Simulation summary

compound	symmetry	case	functional	remark	result
CGe3	#186	-	MS2	-	mean density of states in a window of roughly ±0.2 eV centred on E_F 0.157 states/eV per atom
HfN3NbZr	#156	+1.5% biaxial strain in the (0001) plane, other dimensions held	PBE	-	mean density of states in a window of roughly ±0.2 eV centred on E_F 0.374 states/eV per atom; mean in-plane stress σ_∥ (positive = tensile) 8.527 GPa
GeNi2Si	#26	-	r2SCAN	-	mean density of states in a window of roughly ±0.2 eV centred on E_F 0.257 states/eV per atom
HfNb2MoN4	Cm	-0.75% uniaxial strain along [001]	PBE	-	mean density of states in a window of roughly ±0.2 eV centred on E_F 0.325 states/eV per atom; total energy per atom referenced to zero strain 0.858 meV per atom; uniaxial stress (tension positive) -3.317 GPa
AsClCu2	#99	-	rev-vdW-DF2	-	mean density of states in a window of roughly ±0.2 eV centred on E_F 0.323 states/eV per atom; mean carrier speed at the Fermi energy 4.903 10⁵ m/s
AuCuMg2Si2	#22	on the lattice of AuCuZn2Si2	PBEsol	-	mean density of states in a window of roughly ±0.2 eV centred on E_F 0.367 states/eV per atom
AsISn2	#166	at 1.5 GPa	PBE	doubtful	mean density of states in a window of roughly ±0.2 eV centred on E_F 0.132 states/eV per atom
KP4Sc3V	#215	+1.2% biaxial strain in the (001) plane	LDA	-	mean density of states in a window of roughly ±0.2 eV centred on E_F 1.131 states/eV per atom; total energy per atom referenced to zero strain 1.163 meV per atom; mean in-plane stress σ_∥ (positive = tensile) 0.647 GPa
hcp Mg	-	+1.5% biaxial strain in the (10-10) plane	LDA	-	mean density of states in a window of roughly ±0.2 eV centred on E_F 0.423 states/eV per atom
Ga5N2Sb3	Imm2	at 3 GPa	r2SCAN	-	mean density of states in a window of roughly ±0.2 eV centred on E_F 0.214 states/eV per atom
ScGe2GaSe5	P3m1	-	LDA	doubtful	mean density of states in a window of roughly ±0.2 eV centred on E_F 0.098 states/eV per atom
CO4W	#216	at 1.5 GPa	r2SCAN	-	mean density of states in a window of roughly ±0.2 eV centred on E_F 0.595 states/eV per atom
D022 Al3Ta	#139	-	PBEsol	-	mean density of states in a window of roughly ±0.2 eV centred on E_F 0.157 states/eV per atom; mean carrier speed at the Fermi energy 3.501 10⁵ m/s
CoGe	#166	-0.5% biaxial strain in the (11-20) plane	PBE	-	mean density of states in a window of roughly ±0.2 eV centred on E_F 0.813 states/eV per atom; mean carrier speed at the Fermi energy 3.518 10⁵ m/s; spin polarization P close to the Fermi level -21.67 %; largest single-site spin moment (m_max) 0.259 μ_B
HfSe6VZr	-	freestanding sheet, +2% biaxial strain in its plane	LDA	-	mean density of states in a window of roughly ±0.2 eV centred on E_F 0.675 states/eV per atom; spin polarization P close to the Fermi level 38.24 %; largest single-site spin moment (m_max) 1.641 μ_B
N2TaV	#123	-	PBEsol	-	mean density of states in a window of roughly ±0.2 eV centred on E_F 0.703 states/eV per atom; spin polarization P close to the Fermi level 18.28 %; largest single-site spin moment (m_max) 0.508 μ_B